harmonic transition-state theory on rev-vdW-DF2 run on the reaction Rh(Me-amd)(CO)2* → Rh(CH3NC(CH3)NCH2)(CO)2* + H* on Rh(111) precovered with 23.5 B per nm², 1.57 nm² cell, Me-amd: N,N'-dimethylacetamidinate (remark: this method missed its lab check on clean surfaces' barriers; the surface itself rearranges; the layer rearranges into a lower form than its reference; an adsorbed state may be short-lived; the layer has a lower arrangement that the search missed; the search may have missed a lower arrangement of the layer) finished: log10 kb (s⁻¹ per site, unit coverages) at 300 °C = -3.0
harmonic transition-state theory on RPBE//rev-vdW-DF2 run on reaction Ru(EtCp)(dmpd)* → Ru(EtCp)* + dmpd* on Ru(10-15), dmpd: 2,4-dimethylpentadienyl (remark: an adsorbate's ring lies on the surface, and has nearly left its metal) finished: log10 kb (s⁻¹ per site, unit coverages) at 300 °C = -5.4
harmonic transition-state theory on rev-vdW-DF2 run on the reaction Ir(MeCp)* → Ir(cyclo[C(CH2)CHCHCHCH])* + H* on Ir(100) (remark: this method missed its lab check on barriers; an adsorbate's ring lies on the surface, and has nearly left its metal; the barrier may be too low, as DFT didn't follow the whole path) finished: log10 kb (s⁻¹ per site, unit coverages) at 300 °C = 2.7